{"compound": "D022 NbPd3", "space_group": "I4/mmm", "system": "gold-for-palladium substitution (site 1 of 2), 1 in 27", "method": "r2SCAN+D3(BJ)-ATM", "substitution energy [eV]": 0.36}
{"compound": "tetragonal CsO2", "space_group": "I4/mmm", "system": "Rb substituting for Cs, 1 in 8", "method": "GGA-PBEsol", "substitution energy [eV]": 0.10}
{"compound": "Y4CSn2", "space_group": "I4/mmm", "system": "gallium-for-tin substitution, 1 in 10", "method": "PET-MAD-S 1.6 (machine-learned potential)", "substitution energy [eV]": 1.10}
{"compound": "Pt3Ni5Ge3Si5", "space_group": "Cm", "system": "Co substituting for Ni (next to 3 Ge, 3 Ni, 1 Pt and 3 Si), 1 in 10", "method": "r2SCAN+rVV10", "remark": "doubtful: it includes the strain energy of another functional's geometry", "substitution energy [eV]": 0.02}
{"compound": "MoPd6Al", "space_group": "P4/mmm", "system": "tantalum-for-molybdenum substitution, 1 in 4", "method": "MACE-MPA-0 (machine-learned potential)", "substitution energy [eV]": -1.97}
{"compound": "1T-ZrTe2", "space_group": "P-3m1", "system": "strontium-for-zirconium substitution, 1 in 9", "method": "PET-MAD-S 1.6 (machine-learned potential)", "remark": "doubtful: it includes the strain energy of another functional's geometry", "substitution energy [eV]": 0.91}
{"compound": "K2MoO2S2", "space_group": "C2/c", "system": "antimony-for-sulfur substitution, 1 in 8", "method": "GGA-PBEsol", "substitution energy [eV]": 2.91}
{"compound": "MgSnF6", "space_group": "R-3", "system": "antimony-for-tin substitution, 1 in 4", "method": "HSE", "substitution energy [eV]": 2.45}
{"compound": "Nb5Se4", "space_group": "I4/m", "system": "titanium-for-niobium substitution (7-fold site), 1 in 15", "method": "HSE", "substitution energy [eV]": -0.85}
{"compound": "ε-FeSi", "space_group": "P213", "system": "Cu substituting for Si, 1 in 16", "method": "r2SCAN+rVV10", "remark": "doubtful: the cells may be in different spin or electronic states, so their differences needn't come from the stated change", "substitution energy [eV]": 1.45}
{"compound": "stannite Cu2HgGeS4", "system": "cadmium-for-copper substitution, 1 in 8", "method": "SevenNet-0 (machine-learned potential)", "substitution energy [eV]": -0.28}
{"compound": "wurtzite-kesterite Ag2ZnSiS4", "system": "oxygen-for-sulfur substitution (site 2 of 4), 1 in 16", "method": "SOGGA", "remark": "doubtful: it includes the strain energy of another functional's geometry", "substitution energy [eV]": -1.58}
{"compound": "Mn3Au4", "space_group": "I4/mmm", "system": "titanium-for-manganese substitution (14-fold site), 1 in 15", "method": "GGA-PBEsol", "remark": "not the ground state", "substitution energy [eV]": -1.11}
{"compound": "Au3Al2", "space_group": "Pnma", "system": "In substituting for Au (next to 6 Al and 4 Au), 1 in 24", "method": "r²SCAN", "substitution energy [eV]": 1.37}
{"compound": "SnGe9", "space_group": "I-4m2", "system": "aluminum-for-tin substitution, 1 in 5", "method": "r2SCAN+SOC", "remark": "doubtful: it includes the strain energy of another functional's geometry", "substitution energy [eV]": -0.14}
{"compound": "ZrSnS2Se2", "space_group": "C2/m", "system": "Cl substituting for Se (next to 1 Sn and 2 Zr), 1 in 8", "method": "rVV10", "remark": "doubtful: it relaxed to a cell whose proportions differ from the given one's by over 8%", "substitution energy [eV]": -1.72}
{"compound": "LaY2Ni4Zn2", "space_group": "C2/m", "system": "titanium-for-yttrium substitution, 1 in 8", "method": "r²SCAN", "substitution energy [eV]": 0.94}
{"compound": "Y4Pd3Cu", "space_group": "Pmm2", "system": "Sr substituting for Y (next to 7 Pd), 1 in 16", "method": "GGA-PBEsol", "substitution energy [eV]": 0.93}
{"compound": "MgAl2Se4", "space_group": "P-42m", "system": "As substituting for Se, 1 in 16", "method": "AM05", "remark": "doubtful: it includes the strain energy of another functional's geometry", "substitution energy [eV]": 2.05}
{"compound": "Ga2AlP3", "space_group": "Pm", "system": "cadmium-for-aluminum substitution (site 1 of 2), 1 in 4", "method": "r2SCAN+D3(BJ)-ATM", "substitution energy [eV]": 2.21}
{"compound": "MgCd3Hg4Te8", "space_group": "Pm", "system": "bismuth-for-mercury substitution (site 1 of 4), 1 in 8", "method": "r²SCAN", "remark": "doubtful", "substitution energy [eV]": 1.27}
{"compound": "Mg3Zn8Al", "space_group": "R3m", "system": "gallium-for-aluminum substitution, 1 in 4", "method": "r²SCAN", "substitution energy [eV]": 0.03}
{"compound": "Mo2Ga2C", "space_group": "P63/mmc", "system": "nickel-for-gallium substitution, 1 in 16", "method": "PET-OMat-S (machine-learned potential)", "substitution energy [eV]": 1.13}
{"compound": "ZrAu2Ga", "space_group": "Fm-3m", "system": "cadmium-for-gold substitution, 1 in 16", "method": "PET-OMat-S (machine-learned potential)", "substitution energy [eV]": 0.87}